{"compound": "dissociation of adsorbed HCOOH into COOH* and H* on Ru(0001) bearing 1.3 2,3-dimethyl-1,3-butadiene per nm²", "system": "1.59 nm² cell, dmbd: 2,3-dimethylbutadiene", "method": "RPBE//rev-vdW-DF2", "remark": "the clean surface's cell may differ in width", "change in apparent activation energy relative to the clean surface, both measured from the gas phase [eV]": 0.12}
{"compound": "adsorbed N2H4 → adsorbed NH2NH + adsorbed H on Ir(111) bearing 2.5 Me-amd ligands per nm²", "system": "1.61 nm² cell, Me-amd: N,N'-dimethylacetamidinate", "method": "rev-vdW-DF2", "remark": "this method missed its lab check on clean surfaces' barriers; the clean surface's cell may differ in width", "change in apparent activation energy relative to the clean surface, both measured from the gas phase [eV]": 0.47}
{"compound": "reaction SiH3N(CH3)2* → N(CH3)2* + SiH3* on Si-terminated PtSi(011) (axes b < a < c) precovered with 6.3 Cl per nm²", "system": "simulation cell of 1.58 nm² in the surface plane", "method": "RPBE//rev-vdW-DF2", "remark": "the surface itself rearranges; it binds differently on the clean surface", "change in apparent activation energy relative to the clean surface, both measured from the gas phase [eV]": 2.41}
{"compound": "H loss from Si3H8* to form SiH3SiHSiH3* and H* on the Si-terminated (111) facet of C54-type TiSi2 already bearing 8.8 Br adatoms per nm²", "system": "simulation cell of 1.36 nm² in the surface plane", "method": "r2SCAN+rVV10//rev-vdW-DF2", "remark": "the same calculation in rev-vdW-DF2 missed its lab check on clean surfaces' barriers; the layer has a lower arrangement that the search missed; the surface itself rearranges; counts from the reactant's rearranged layer; the top may be too high, as its layer is in a higher form than the reactant's; the search may have missed a lower arrangement of the layer; may include a further rebuilding of the surface; the layer is metastable; it binds differently on the clean surface; the clean surface's value is doubtful", "change in apparent activation energy relative to the clean surface, both measured from the gas phase [eV]": 2.64}
{"compound": "SiH3N(CH3)2* → SiH2N(CH3)2* + H* step on Si-terminated t-WSi2(112) at a N(CH3)2 precoverage of 4.0 nm⁻²", "system": "simulation cell of 1.24 nm² in the surface plane", "method": "rev-vdW-DF2", "remark": "this method missed its lab check on clean surfaces' barriers; it binds differently on the clean surface", "change in apparent activation energy relative to the clean surface, both measured from the gas phase [eV]": 1.89}
{"compound": "CO loss from adsorbed Rh(hfac)(CO)2, Rh(hfac)(CO)2* → Rh(hfac)(CO)* + CO*, on Rh(211) at an B precoverage of 11.2 nm⁻²", "system": "1.78 nm² cell, hfac: hexafluoroacetylacetonate", "method": "RPBE//rev-vdW-DF2", "remark": "it binds differently on the clean surface", "change in apparent activation energy relative to the clean surface, both measured from the gas phase [eV]": 0.44}
{"compound": "surface reaction CO2(a) → CO(a) + O(a) on the Si termination of tetragonal MoSi2(112) in the presence of 7.3 preadsorbed O atoms per nm²", "system": "simulation cell of 1.24 nm² in the surface plane", "method": "RPBE//rev-vdW-DF2", "remark": "the layer has a lower arrangement that the search missed; the surface itself rearranges; counts from the reactant's rearranged layer; the top may be too high, as its layer is in a higher form than the reactant's; may include a further rebuilding of the surface; only an estimate, as no saddle converged", "change in apparent activation energy relative to the clean surface, both measured from the gas phase [eV]": 0.67}
{"compound": "reaction Al(CH3)3* → Al(CH3)2* + CH3* on Al-terminated RuAl(100) precovered with 2.5 (EtCp) per nm²", "system": "simulation cell of 1.61 nm² in the surface plane", "method": "r2SCAN+rVV10//rev-vdW-DF2", "remark": "the same calculation in rev-vdW-DF2 missed its lab check on clean surfaces' barriers; the barrier may be far too high, as the path may not begin at the reactant's lowest pose; the saddle has no imaginary mode on a rigid slab; the layer rearranges into a higher form than its reference, and a lower one may exist; the search may have missed a lower arrangement of the layer; it binds differently on the clean surface; the clean surface's cell may differ in width", "change in apparent activation energy relative to the clean surface, both measured from the gas phase [eV]": 0.60}
{"compound": "reaction MoCp(CO)2(NO)* + O* → Mo(CO)2(NO)* + cyclo[CH(O)CHCHCHCH]* on Mo(110) precovered with 11.4 O per nm²", "system": "simulation cell of 1.75 nm² in the surface plane", "method": "optB88-vdW//rev-vdW-DF2", "remark": "the same calculation in rev-vdW-DF2 missed its lab check on clean surfaces' barriers; the layer has a lower arrangement that the search missed; the layer rearranges into a higher form than its reference, and a lower one may exist; the path's real top is probably higher; the clean surface's value is doubtful; only an estimate, as no saddle converged; the clean surface's cell may differ in width", "change in apparent activation energy relative to the clean surface, both measured from the gas phase [eV]": 2.74}
{"compound": "the reaction SiH3CH3* → SiH2CH3* + H* on Si-terminated Mo3Si(110) precovered with 17.7 Si per nm²", "system": "1.35 nm² cell", "method": "RPBE//rev-vdW-DF2", "remark": "the search may have missed a lower arrangement of the layer; it binds differently on the clean surface", "change in apparent activation energy relative to the clean surface, both measured from the gas phase [eV]": 1.41}
{"compound": "adsorbed Si3H8 → adsorbed SiH3SiH2SiH2 + adsorbed H on Ni/Si-terminated NiSi(111) bearing 1.3 iPr-amd ligands per nm²", "system": "1.54 nm² cell, iPr-amd: N,N'-diisopropylacetamidinate", "method": "optB88-vdW//rev-vdW-DF2", "remark": "the same calculation in rev-vdW-DF2 missed its lab check on clean surfaces' barriers; getting through the layer probably has a higher barrier; the clean surface's cell may differ in width", "change in apparent activation energy relative to the clean surface, both measured from the gas phase [eV]": 0.10}
{"compound": "the reaction Si2H6* → 2 SiH3* on Si-terminated CoSi2(111) precovered with 1.3 iPr-amd per nm²", "system": "1.49 nm² cell, iPr-amd: N,N'-diisopropylacetamidinate", "method": "rev-vdW-DF2", "remark": "this method missed its lab check on clean surfaces' barriers; the clean surface's cell may differ in width", "change in apparent activation energy relative to the clean surface, both measured from the gas phase [eV]": 0.31}